Simulation summary

Hf<sub>2</sub>ZrNbN<sub>3</sub> (space group No. 160), (11-20) face, 4.8 Å slab by DFT-LDA -> density of states within about 0.2 eV of the Fermi level 0.706 states/eV per atom
tantalum (space group No. 229), (001) face, 8.2 Å slab by HSEsol -> density of states within about 0.2 eV of the Fermi level 0.636 states/eV per atom
CrRh<sub>4</sub> (space group No. 87) by rVV10 -> density of states within about 0.2 eV of the Fermi level 1.158 states/eV per atom, spin polarisation near the Fermi level 10.15 %, largest spin moment on one atom 1.466 μB
YGe (space group I41/amd), (001) surface, 21.3 Å film by HSE06 hybrid DFT -> density of states within about 0.2 eV of the Fermi level 0.563 states/eV per atom
CaLaNiCu (space group Amm2) by vdW-DF-cx -> density of states within about 0.2 eV of the Fermi level 0.764 states/eV per atom, mean Fermi velocity 3.402 10⁵ m/s
TiBi<sub>2</sub> (space group No. 140), (101) face, 4.5 Å slab by DFT (PBEsol) -> density of states within about 0.2 eV of the Fermi level 0.896 states/eV per atom
Nb6FeAs2 (space group P-62m), (10-10) surface, 18.3 Å film by optB88-vdW -> density of states within about 0.2 eV of the Fermi level 0.794 states/eV per atom
NbCo<sub>3</sub> (space group No. 166), (0001) face, 20.5 Å slab by DFT (PBEsol) -> density of states within about 0.2 eV of the Fermi level 0.943 states/eV per atom, spin polarisation near the Fermi level -22.74 %, largest spin moment on one atom 1.105 μB
Sc6PtCu5 (space group Cmmm), (010) surface, 20.5 Å film by BLYP -> density of states within about 0.2 eV of the Fermi level 0.799 states/eV per atom
PtNiSi (space group No. 129), (100) face, 12.4 Å slab by HSE06 hybrid DFT -> density of states within about 0.2 eV of the Fermi level 0.202 states/eV per atom
CaSn<sub>2</sub>Bi<sub>2</sub> (space group No. 166), (10-11) face, 3.9 Å slab by SOGGA -> density of states within about 0.2 eV of the Fermi level 0.609 states/eV per atom
IrBiSe (space group No. 14), (010) face, 9.5 Å slab by BEEF-vdW -> density of states within about 0.2 eV of the Fermi level 0.655 states/eV per atom
Ir<sub>4</sub>Rh<sub>3</sub> (space group No. 139) by DFT-LDA -> density of states within about 0.2 eV of the Fermi level 1.018 states/eV per atom
RhPt2B (space group Pmmn), (100) surface, 6.9 Å film by DFT (PBEsol) -> density of states within about 0.2 eV of the Fermi level 0.826 states/eV per atom
FePt<sub>3</sub>Ni<sub>3</sub> (space group No. 160) by r2SCAN meta-GGA -> density of states within about 0.2 eV of the Fermi level 0.784 states/eV per atom, spin polarisation near the Fermi level -52.78 %, largest spin moment on one atom 3.146 μB
W<sub>5</sub>Mo<sub>3</sub> (space group No. 155), (10-10) face, 6.1 Å slab by DFT (PBEsol) -> density of states within about 0.2 eV of the Fermi level 0.995 states/eV per atom